Compound; Symmetry; Method; Computed Eg [eV]
CuTe; P4/nmm; HSE06; 0.00
Na2LaYS4; P2/m; HSE06; 3.29
AgPtSbS3; P212121; HSE06; 1.66
Ba2Pd4SbAs3; P-4m2; HSE06; 0.00